Simulation summary

optB88-vdW//rev-vdW-DF2 run on reaction Ti(N(CH3)2)2Cl2* + H* → Ti(N(CH3)2)Cl2* + HN(CH3)2* on Al-terminated Al3Ti(110) (remark: this method puts whole depositions too far uphill) finished: ΔE_rxn (species adsorbed separately) = 0.06 eV
r²SCAN-D4//ωB97X-D3(BJ) run on the gas-phase dissociative ionization e⁻ + GeF3I → GeF2I + F⁺ + 2 e⁻ (remark: not checked against measurements) finished: 0 K thermochemical threshold energy = 22.52 eV
DD-r²SCAN run on monoclinic HfO2 [P21/c], interstitial H next to interstitial H, in its lowest form at each charge (remark: the pair may not be bound; not checked against measurements) finished: lowest diagonal component of the elastic dipole tensor in its principal axes, for charge state +2 and a Fermi level at the valence band edge (positive if it swells the crystal) = -4.7 eV, middle principal elastic dipole moment at charge +2, Fermi level at VBM (sign convention: positive expands the crystal) = 1.0 eV, P_1 in the +2 charge state for E_F = E_v (elastic dipole principal values ordered P_1 ≥ P_2 ≥ P_3, positive for dilatation of the crystal) = 11.7 eV
PBE0-D3(BJ)//ωB97X-D3(BJ) run on the gas-phase dissociative ionization e⁻ + Rh(iPr-amd)(CO) → Rh(CO)⁺ + iPr-amd + 2 e⁻, iPr-amd: N,N'-diisopropylacetamidinato (remark: not checked against measurements) finished: 0 K thermochemical threshold energy = 11.02 eV
r²SCAN (VASP) run on gold [Fm3̄m], Se_Au at the ISF on the (111) plane, ΔE = E(site) − E(bulk site) (remark: not checked against measurements) finished: E_seg (hexagonal stacking, 1.2 Å from the fault midplane) = -0.102 eV, E_site at d = 3.6 Å from the fault center (cubic layer) = -0.055 eV, E_site at d = 6.0 Å from the fault center (cubic layer) = -0.013 eV, E_site at d = 10.7 Å from the fault center (cubic layer) = -0.001 eV
RPBE//r²SCAN+rVV10 run on hydrogen-terminated Si(001)-2×1 surface with one phosphorus atom on the nearest equivalent top-layer site that is not bonded to the reacting site, reaction H* + H* → H2(g) (recombinative desorption) at the two atoms of one dimer (Si-H and Si-H), bare P (no H), cell area 2.36 nm² (remark: not checked against measurements) finished: ΔE to the non-interacting products (reaction energy) = 1.84 eV, energy of reaction to the adsorbed products (desorption not included) = 1.85 eV, desorption energy of the volatile product = -0.02 eV
r2SCAN run on polar Pca2₁ phase of ZrO₂ with 3.12 cat.% Mg and compensating vacancies on 1.56% of O sites, (001) film, ε_xx = ε_yy = +2%, single SQS cell (Zr₃₁MgO₆₃), lowest unconstrained switching pathway found, 32 f.u. switched (remark: not checked against measurements; the path passes a structure below both polar states; its saddle is one of uniform reversal) finished: polarization switching barrier = 13.1 meV per formula unit
rev-vdW-DF2 run on reaction Ta(NH2)(Cp)* → Ta(Cp)* + NH2* on N-terminated ε-TaN(10-11) (remark: this method puts whole depositions too far uphill) finished: ΔE_rxn (species adsorbed separately) = -0.40 eV
r²SCAN-D4//ωB97X-D3(BJ) run on GeH(OH)₃ → GeH(OH)₂ + OH (gas phase) (remark: not checked against measurements) finished: bond strength (BDE, 0 K) = 4.30 eV
HSE06 run on substitutional Co on the N site (Co_N) in freestanding monolayer h-BN (remark: depends on the cell's size; a hybrid suits the metal reservoir poorly; not checked against measurements) finished: formation energy when neutral (from hcp Co and N2 gas) = 7.77 eV
r²SCAN with HSE06 band edges + a polaron self-interaction correction run on anatase TiO2 [I41/amd], Ge on Ti's site (remark: a charge may not be stable) finished: zero-phonon transition energy for electron capture by the q = +1 defect = 3.10 eV, E_rel (e⁻ capture at q = +1) = 1.01 eV, avg. phonon energy (e⁻ capture at q = +1) = 60 meV, lower bound on the HR factor for electron capture at charge +1 = 17.0, classical NMP barrier (e⁻ capture, initial charge state +1) = 1.07 eV, PL FWHM (300 K, electron capture, initial charge +1) = 0.64 eV
r²SCAN-D4//ωB97X-D3(BJ) run on F⁻ formation from gaseous ReF₅ by electron-induced ion-pair dissociation, leaving ReF₄⁺ (remark: not checked against measurements) finished: 0 K thermochemical threshold energy = 10.53 eV
HSE06 (partly with r²SCAN force constants) + T-matrix and Boltzmann transport run on wurtzite ZnO [P63mc], Zr on Zn's site, charge +2, no free-carrier scattering, 1e20 defects/cm³ (remark: the same calculation in r2SCAN missed its lab check on dopants that give free carriers; the defect's scattering is probably a little low; the change in the bonds probably reaches beyond the atoms calculated) finished: average phonon-defect relaxation rate 1/τ at 1.5 THz, force-constant change only = 30 ns⁻¹, average phonon-defect relaxation rate 1/τ at 2 THz, force-constant change only = 66 ns⁻¹, average phonon-defect relaxation rate 1/τ at 3 THz, force-constant change only = 40 ns⁻¹, average phonon-defect relaxation rate 1/τ at 4 THz, force-constant change only = 39 ns⁻¹
r²SCAN with a full core hole run on a-InGaZnO (In:Ga:Zn = 1:2:1), O atom (neighbours Ga at 1.87 Å (which has 5 O), Zn at 1.97 Å (3 O), Zn at 2.04 Å (4 O), In at 2.40 Å (6 O); 2.4 Å from the defect) at an O vacancy (charge 0; the missing O was bonded to 1 Ga and 3 Zn; nearest metals Zn at 1.5 Å, Zn at 1.6 Å, Zn at 1.6 Å, Ga at 2.7 Å and In at 3.5 Å), broadening width 1 eV, energies corrected to reproduce the experimental peak in ZnO (remark: not checked against measurements; a learned potential made the glass) finished: σ_peak (O K-edge absorption, 1st of 3 peaks) = 1.31 Mb, O K-edge absorption cross section at the 2nd of 3 peaks = 0.77 Mb, O K-edge absorption cross section at the 3rd of 3 peaks = 0.56 Mb
rev-vdW-DF2 run on adlayer of RhCp on Si-terminated MnP-type RhSi(011) (axes b < a < c), supercell area of 1.58 nm² (remark: not checked against measurements) finished: mean energy of formation per adsorbate from Rh(s), CH₄(g) and H₂(g) at 0.6 per nm² = 4.45 eV, mean energy of formation per adsorbate from Rh(s), CH₄(g) and H₂(g) at 1.3 per nm² = 4.44 eV, mean energy of formation per adsorbate from Rh(s), CH₄(g) and H₂(g) at 1.9 per nm² = 4.43 eV, mean energy of formation per adsorbate from Rh(s), CH₄(g) and H₂(g) at 2.5 per nm² = 4.40 eV, mean energy of formation per adsorbate from Rh(s), CH₄(g) and H₂(g) at 3.2 per nm² = 4.67 eV, mean energy of formation per adsorbate from Rh(s), CH₄(g) and H₂(g) at 3.8 per nm² = 4.96 eV
PBE0-D3(BJ)//ωB97X-D3(BJ) run on gaseous Ni(PF3)3, name: tris(trifluorophosphine)nickel (remark: not checked against measurements) finished: vertical electron affinity = 1.31 eV, AEA = 1.76 eV, E(neutral) − E(anion) at the anion's equilibrium geometry = 2.18 eV
DD-PBE0 on HSE06 geometries run on diamond (carbon), arsenic–vacancy pair, q = 0, S = 1/2, ~C_2h finished: total spin population on the As atoms = 0.00 electrons, total spin population on the C atoms = 1.00 electrons
rev-vdW-DF2//r²SCAN+rVV10 run on clean InAs(001)-β2(2×4), reaction 2 As (top layer) → As2(g) + a dimer vacancy (desorption of a group V dimer) at the two atoms of one dimer (bare As and bare As), the dimer is a top one, 2.96 nm² cell (remark: not checked against measurements; for the first to leave a perfect terrace) finished: ΔE to the non-interacting products (reaction energy) = 2.48 eV
r²SCAN with HSE06 band edges run on ordered Ga₀.₁₂₅Al₀.₈₇₅N [Cm], gallium-site titanium, ordered alloy, at the chemical-potential limit that minimizes the defect formation energy, μ_Ti = -2.6 eV and μ_Ga = 0 eV referenced to the elements (remark: not checked against measurements) finished: charge-state +1 formation energy (E_F at the VB maximum) = -1.67 eV, charge-state 0 formation energy (E_F at the VB maximum) = 2.17 eV, charge-state -1 formation energy (E_F at the VB maximum) = 7.16 eV, charge-state -2 formation energy (E_F at the VB maximum) = 13.03 eV, E_form (E_F at midgap) = 0.94 eV
r²SCAN-D4//ωB97X-D3(BJ) run on the gas-phase dissociative ionization e⁻ + BClBr2 → BClBr⁺ + Br + 2 e⁻ (remark: not checked against measurements) finished: 0 K thermochemical threshold energy = 11.50 eV
LAK ΔSCF on r²SCAN geometries run on amorphous-phase InGaZnO₄, Zn atom (neighbours O at 1.98, 2.00 and 2.01 Å; H at 1.65 Å; nearest metal Zn at 2.66 Å; 1.65 Å from the defect) at an O vacancy holding one H (charge +1; as H on metal; the missing O was bonded to 1 Ga and 3 Zn; nearest metals Zn at 1.8 Å, Zn at 1.9 Å, Zn at 2.6 Å, Ga at 3.0 Å and In at 3.4 Å) (remark: not checked against measurements; a learned potential made the glass; without the cell's charged background, about 0.2 eV higher per unit of positive charge) finished: XPS chemical shift ΔE_b of the Zn 2p level relative to its mean in the defect-free film = 0.41 eV
harmonic transition-state theory on rev-vdW-DF2 run on the reaction CH3C(C)NH2* → CH3C(C)NH* + H* on Rh(111) (remark: this method missed its lab check on barriers) finished: log10 of the forward rate constant in s⁻¹ at 200 °C = 4.9, log10 of the forward rate constant in s⁻¹ at 300 °C = 6.4, log10 of the forward rate constant in s⁻¹ at 400 °C = 7.6, log10 of the reverse rate constant in s⁻¹ at 300 °C, per site at unit coverages = 6.1
r²SCAN+rVV10 run on w-Al₀.₇₅Sc₀.₂₅N with Ca at 6.25% of the metal sites and charge-balancing vacancies at 2.08% of the N sites, zero stress, single Al₃₃Sc₁₂Ca₃N₄₇ SQS, homogeneous polarization switching via the nonpolar h-BN-like phase (remark: this method missed its lab check; real films switch at far lower fields) finished: E_c (intrinsic, max. path slope, forward) = 16.0 MV/cm, ideal coercive field from the steepest point of the switching energy profile, backward = 12.1 MV/cm
transition-state theory on r²SCAN+rVV10 run on isolated silver adatom on a two-layer pseudomorphic silver film on the (110) surface of tungsten (remark: not checked against measurements; a lower route may have been missed; probably depends on the cell's size; the added element's arrangement is assumed) finished: jump rate per path along the easiest diffusion direction at 25 °C = 1.1e+08 s⁻¹, jump rate per path along the easiest diffusion direction at 100 °C = 8e+08 s⁻¹, jump rate per path along the easiest diffusion direction at 250 °C = 7.5e+09 s⁻¹, jump rate per path along the easiest diffusion direction at 400 °C = 2.6e+10 s⁻¹
r²SCAN ΔSCF on r²SCAN+rVV10 geometries run on 0.25 ML O(hcp)/Ru(0001)-(2×2), C atom (in C5CrO5; bonded to O and Cr; one of 3 alike) of reacted Cr(CO)6 (split into C5CrO5 (on Ru) and CO (on Ru)), adsorbed at an areal density of 0.99/nm² (remark: not checked against measurements; other products may be lower) finished: ΔBE(C 1s) vs. C bonded to O and Cr in Cr(CO)₆(g), bare-surface work function added = -2.58 eV, initial-state part of the C 1s shift (relative to C bonded to O and Cr in gaseous Cr(CO)6, after adding the adsorbate-free surface's work function) = -0.08 eV, final-state (screening) part of the C 1s shift (relative to C bonded to O and Cr in gaseous Cr(CO)6, after adding the adsorbate-free surface's work function) = -2.50 eV
scalar-relativistic r²SCAN run on isolated system of one neutral selenium atom and one neutral rhodium atom, rhodium projectile, selenium target at rest, energies in the laboratory system, classical scattering by the repulsive branch of the lowest state identified (remark: not checked against measurements) finished: S_n(E = 230 eV) = 499 eV Å², S_n(E = 691 eV) = 983 eV Å², S_n(E = 2303 eV) = 1800 eV Å², S_n(E = 6909 eV) = 2840 eV Å²
PBEsol run on C at the Σ3 (111)[1-10] symmetric tilt grain boundary in fcc Ir, one solute atom per 0.77 nm² (remark: only its sign in r2SCAN was checked against measurements) finished: change in Griffith work of interfacial separation per solute atom (Rice-Wang, negative if embrittling), solute at the energetically preferred site on either fracture surface = -2.18 eV
transition-state theory on ωB97M-V//r²SCAN+rVV10 run on AlN(101̄0) fully covered by NH₂ on the top Al sites and H on the top N sites, one per site, reaction N-H* + WF6 → N-WF5* + HF (first ligand exchange), 0.93 nm² supercell (remark: r2SCAN+rVV10 missed its lab check on barriers; other bonds change too) finished: log₁₀ of the rate of crossing the barrier from the gas, per free site, in s⁻¹, at p = 1 Torr and T = 300 °C = 4.2, log₁₀ of the rate of crossing the barrier from the gas, per free site, in s⁻¹, at p = 1 Torr and T = 400 °C = 3.7, log10(k/s⁻¹) from the adsorbed state at 100 °C = 1.7, log10(k/s⁻¹) from the adsorbed state at 200 °C = 4.2, log10(k/s⁻¹) from the adsorbed state at 300 °C = 5.8, log10(k/s⁻¹) from the adsorbed state at 400 °C = 6.9
PBE0-D3(BJ)//ωB97X-D3(BJ) run on dissociative attachment process e + MoH₂F₂ → H + MoHF₂⁻ in the gas phase (remark: not checked against measurements; a ground state's spin is unsure) finished: 0 K thermochemical threshold energy = 1.17 eV
transition-state theory with Eckart tunneling on ωB97M-V//ωB97X-D3(BJ) run on gas-phase reaction HN(CH3)2 + cyclo[NHSiH2NHSiH2] → CH3N(CH3)SiH2NHSiH2NH2, second reactant: a molecular model of a silazane ring of two Si; surface modeled: silicon nitride (remark: not checked against measurements; a structure keeps a stray imaginary mode) finished: log10 of the reaction efficiency k/k_coll at 100 °C in the high-pressure limit = -10.5, log10 of the reaction efficiency k/k_coll at 200 °C in the high-pressure limit = -9.4, log10 of the reaction efficiency k/k_coll at 300 °C in the high-pressure limit = -8.7, log10 of the reaction efficiency k/k_coll at 400 °C in the high-pressure limit = -8.1
r2SCAN run on amorphous oxide of In and Ga in the atomic ratio 1:5, Ga atom (bonded to 5 O; 3.67 Å from the defect) at interstitial H (charge -1; as a hydroxyl; nearest metals Ga at 2.5 Å, Ga at 2.5 Å, Ga at 2.7 Å, Ga at 3.0 Å and Ga at 3.1 Å) (remark: such values missed their lab check; a learned potential made the glass; metals trap two of the electrons, and in HSE06 such forms are almost never as stable as charge +1; includes a lasting rearrangement of the glass) finished: ⁷¹Ga QCC (C_Q) = 26.2 MHz, asymmetry parameter η of the electric field gradient tensor = 0.28
r2SCAN run on ZrSi2 [Cmcm], Zr vacancy finished: point-defect relaxation volume from a 216-site supercell calculation = -7.9 Å^3, shortest vacancy–Si distance = 2.55 Å